crystal & symmetry & system & theory & volume [Å³/atom] \\
\hline
MgPd4Zn2Ga & #65 & at 16 GPa & DFT-PBEsol & 13.1 \\
Ni5Sn & #65 & - & PET-OMat-S (machine-learned potential) & 12.2 \\
SrLa2HfO6 & #148 & - & SevenNet-l3i5 (machine-learned potential) & 16.3 \\
C4H10Se & P21 & at 3 GPa & HSE06+D3(BJ) & 7.7 \\
Pd5In2 & #66 & - & PET-OMat-S (machine-learned potential) & 17.2 \\
Ga4As3N & #221 & - & DFT-PBEsol & 16.7 \\
Mn7Co & #166 & - & SevenNet-0 (machine-learned potential) & 11.0 \\
Zr10CrW & P-1 & +0.8% biaxial strain in the (001) plane & DFT-PBEsol & 20.7 \\
URh2Ge2 & #139 & +1.6% uniaxial strain along [100] & DFT-r2SCAN & 17.9 \\
ZrTaGa4 & #191 & - & DFT-r2SCAN & 16.7 \\
Sn3Pb3Se5Te & P3m1 & - & DFT-PBEsol & 28.1 \\
TaTi & #129 & +3% biaxial strain in the (100) plane & DFT-PBEsol & 17.5 \\
Fe4NiAl2 & #166 & at 2 GPa & DFT-PBEsol & 11.2 \\
Ti5Ge2Si3 & P2/m & at 1.5 GPa & DFT-r2SCAN & 14.7 \\
Ru3Co2 & #139 & -1.2% uniaxial strain along [001] & DFT (LDA) & 11.8 \\
HfTaSnTe6 & #156 & +3% uniaxial strain along [1-100] & r²SCAN+D3(BJ) & 30.6 \\